HISS predicts that CsSrN9 (C2/c) has a calculated largest eigenvalue gap in the neighborhood of the Fermi level of 5.767 eV and a calculated energy of the lowest unoccupied state relative to the highest occupied state of 5.767 eV.
PBEsol gives an Al-on-Pt substitution (Al_Pt) (site 2 of 3) in Y2Pt4NiGa3 (C222) (1 in every 12 substituted) an energy of substitution of 0.9 eV.
r2SCAN+SOC predicts that a neutral As vacancy in Sc2AsSe (P4/mmm) (32-atom cell) has a near-Fermi-level density of states (DOS, window half-width ≈ 0.4 eV) of 0.451 states/eV per atom.
r2SCAN+D3(BJ)-ATM gives a neutral Ga vacancy defect (Vac_Ga) (site 3 of 6) in InGa6P5As2 (R3m) (calculated in a cell of 42 atoms) (remark: doubtful: the moment doesn't fit the electron count, so bands are partly filled on this k-mesh) a total spin moment m_s of the cell of 0.867 μB and a largest single-site spin moment (m_max) of 0.065 μB.
HSE06 predicts that a neutral O vacancy defect (Vac_O) (next to 1 Ir) in La6IrO12 (R-3) (calculated in a cell of 38 atoms) has a calculated energy of the lowest unoccupied state relative to the highest occupied state of 1.606 eV, a total spin moment m_s of the cell of 4 μB and a largest single-site spin moment (m_max) of 1.067 μB.
PBEsol predicts that a neutral Sr vacancy defect (Vac_Sr) in SrCaMnO4 (I4mm) (calculated in a cell of 28 atoms) (remark: doubtful) has a total spin moment m_s of the cell of 0.372 μB and a largest single-site spin moment (m_max) of 2.050 μB.
MACE-MPA-0 (machine-learned potential) gives Hf8B5C3 (I4/mmm) a formation energy of -0.6 eV/atom.
PET-MAD-S 1.6 (machine-learned potential) gives ordered Ta2.5Nb0.5S4 (Pm) a formation energy of -1.2 eV/atom.
HSE06 predicts that K4Ca4As3P (I4mm) has a mixing enthalpy with respect to P4/nmm KCaAs and P4/nmm KCaP of 0.737 meV atom⁻¹.
SOGGA11 gives Ge substituting for Nb in Nb2O5 (P-1) (1 in 8) (remark: doubtful: it includes the strain energy of another functional's geometry) an energy of substitution of 6.5 eV.
PBEsol gives a Co-on-Cu substitution (Co_Cu) (12-fold site) in Hf3Cu4Si2 (P-62m) (1 in every 12 substituted) a near-Fermi-level density of states (DOS, window half-width ≈ 0.4 eV) of 0.384 states/eV per atom.
vdW-DF-cx gives a Cl-on-B substitution (Cl_B) (site 1 of 2) in Ta3AlB8 (P6/mmm) (12.5% Cl substitution) (remark: doubtful: the average over energy may be far from the value at the Fermi level itself, and can even change the other way) a near-Fermi-level density of states (DOS, window half-width ≈ 0.4 eV) of 0.276 states/eV per atom.